When TlRhVLi in F-43m is calculated with vdW-DF-C09, the formation energy per atom is 0.00 eV atom⁻¹.

When Sc2AuGa3 in P3m1 is calculated with LAK (remark: doubtful: it includes the strain energy of another functional's geometry), the formation energy per atom is -0.66 eV atom⁻¹.

When Rb2CsI3Br6 in C2/m is calculated with r²SCAN, the formation energy per atom is -1.23 eV atom⁻¹.

When CuPt3Co3 in Cm is calculated with MACE-MPA-0 (machine-learned potential), the formation energy per atom is -0.04 eV atom⁻¹.

We ran r²SCAN on Ni2RuW5 in P-4m2 and found that its formation energy per atom is 0.11 eV atom⁻¹.

We ran BEEF-vdW on NaClF in I4/mmm and found that its formation energy per atom is -1.89 eV atom⁻¹.

When Co2Ni5SiGe3 in P3m1 is calculated with GGA-PBEsol, the formation energy per atom is -0.32 eV atom⁻¹.

When CaLiBN2 in I-4m2 is calculated with DFT-LDA, the formation energy per atom is -1.32 eV atom⁻¹.

When Hf2Si3N5 in I4/mmm is calculated with r²SCAN, the formation energy per atom is -0.68 eV atom⁻¹.

We ran DFT-LDA on Ga2Al4P3Sb3 in P-4m2 (P-4m2 order with 22% unlike pairs) (remark: doubtful: it includes the strain energy of another functional's geometry) and found that its formation energy per atom is -0.27 eV atom⁻¹.

We ran SOGGA11 on Ni2PdTa3 in P4/mmm and found that its formation energy per atom is -0.22 eV atom⁻¹.

When PtRh5Fe2 in I4/mmm is calculated with TPSS (remark: doubtful: it includes the strain energy of another functional's geometry), the formation energy per atom is -0.08 eV atom⁻¹.

When C2H8Cl2N4S2Zn in P-1 is calculated with rVV10, the formation energy per atom is -0.44 eV atom⁻¹.

When AlPt6Mg5 in Immm is calculated with AM05 (remark: doubtful: it includes the strain energy of another functional's geometry), the formation energy per atom is -0.85 eV atom⁻¹.

When cubic lead scandium niobate is calculated with MS2, the formation energy per atom is -2.36 eV atom⁻¹.

When In3Al3Sb4As2 in P3m1 is calculated with SG4, the formation energy per atom is -0.06 eV atom⁻¹.

When Zn4Pb4S7Se in P3m1 is calculated with PET-OMat-S (machine-learned potential) (remark: doubtful: it includes the strain energy of another functional's geometry), the formation energy per atom is -0.54 eV atom⁻¹.

When SrOsFeO6 in P-31m is calculated with mBEEF (remark: not the ground state; doubtful: it includes the strain energy of another functional's geometry), the formation energy per atom is -1.64 eV atom⁻¹.

When Ni12CoMn3 in P4/mmm is calculated with SevenNet-0 (machine-learned potential), the formation energy per atom is -0.04 eV atom⁻¹.

When Ba2SrY3Ag3Al3 in Imm2 is calculated with r²SCAN, the formation energy per atom is -0.14 eV atom⁻¹.

When ZrTi5VN7 in R3m is calculated with DFT-LDA (remark: doubtful: it includes the strain energy of another functional's geometry), the formation energy per atom is -2.28 eV atom⁻¹.

We ran r²SCAN on SnCdMg4S6 in P2/m and found that its formation energy per atom is -1.28 eV atom⁻¹.

We ran MACE-MPA-0 (machine-learned potential) on Sn3MgSe3Te in Pmm2 and found that its formation energy per atom is -0.55 eV atom⁻¹.

When RuNaS2 in P-3m1 is calculated with GGA-PBEsol, the formation energy per atom is -0.64 eV atom⁻¹.

We ran r²SCAN on ScBiTe3 in R3m and found that its formation energy per atom is -0.40 eV atom⁻¹.

We ran GGA-PBEsol on InLi6Ba2 in P-3m1 and found that its formation energy per atom is -0.10 eV atom⁻¹.

When Cu9Se8 in Fm-3m is calculated with HSE (remark: doubtful: it includes the strain energy of another functional's geometry), the formation energy per atom is -0.10 eV atom⁻¹.

We ran vdW-DF2 on MgSr2GeN in P2_1/m and found that its formation energy per atom is -0.70 eV atom⁻¹.

We ran revTPSS on BiSbSe3 in Cc and found that its formation energy per atom is -0.29 eV atom⁻¹.

We ran GGA-PBEsol on In8Rh4Co2SrBa in P2/m and found that its formation energy per atom is -0.26 eV atom⁻¹.

We ran LAK on Ni3SnS4 in P-43m and found that its formation energy per atom is -0.10 eV atom⁻¹.

When Eu2CuAu3Si4 in C222 is calculated with GGA-PBEsol, the formation energy per atom is -0.63 eV atom⁻¹.